First-principles data

TiN(100) (clean surface), reaction RuO4 → RuO3* + O* at a full inhibitor layer of CF3COOH (bound by CF3COOH → C2O2F3* + ½ H2; 5.6 per nm²), supercell area of 1.78 nm² by r2SCAN+rVV10 (remark: other bonds change too; the inhibitors move aside, over an unknown barrier) => Bader charge on the reacting Ti atom in the transition state 2.06 e, Bader charge on the reacting Ru atom in the transition state 1.91 e, Bader charge on the reacting O atom in the transition state -0.91 e
hydroxylated anatase TiO2(001) surface with a terminal OH density of 4.7 nm⁻², reaction O-Ti(NMe2)3* + H2O → O-Ti(NMe2)2(OH)* + HNMe2 (co-reactant's ligand exchange; following O-H* + Ti(NMe2)4 → O-Ti(NMe2)3* + HNMe2; the grafted Ti is bonded to one O of the surface), surface supercell of 1.28 nm² by r2SCAN+rVV10 => Bader charge on the reacting Ti atom in the transition state 2.13 e, Bader charge on the reacting N atom in the transition state -1.22 e, Bader charge on the reacting O atom in the transition state -1.22 e, Bader charge on the reacting H atom in the transition state 0.58 e
W(110) (clean surface), reaction Ti(NMe2)4 → Ti(NMe2)3* + NMe2* (Ti(NMe2)4 = tetrakis(dimethylamido)titanium), supercell area of 1.13 nm² by r2SCAN+rVV10 => Bader charge on the reacting Ti atom in the transition state 1.77 e, Bader charge on the reacting N atom in the transition state -1.22 e
α-cristobalite SiO2(101) with 4.9 single silanols per nm², etch step (*O)3TiF + HF(g) + H2O(g) → (*O)2TiF2···*OH + H2O(g) (HF adding across the Ti-O back bond, with H2O as the proton's relay; Ti in place of the reacting Si atom), 1.63 nm² cell by r2SCAN+rVV10 (remark: charges from the smooth valence density) => Bader charge on the reacting Ti in the TS 2.39 e, Bader charge on the reacting F in the TS -0.74 e
bare C54-phase TiSi2(001), reaction Ru(EtCp)(NC4H4) → Ru(EtCp)* + NC4H4* (Ru(EtCp)(NC4H4) = (ethylcyclopentadienyl)(pyrrolyl)ruthenium), supercell area of 1.57 nm² by r2SCAN+rVV10 (remark: the slab has a lower form) => Bader charge on the reacting Ti atom in the transition state 1.45 e, Bader charge on the reacting Si atom in the transition state -0.20 e, Bader charge on the reacting Ru atom in the transition state -0.33 e, Bader charge on the reacting N atom in the transition state -1.34 e